First-principles data

[r2SCAN+D4] CsK₂OI (space group P4/mmm) (remark: doubtful: the cell and its end members may not have kept one structure): ΔE_mix vs. Pm-3m K₃OI and Pm-3m Cs₃OI = 29.75 meV/atom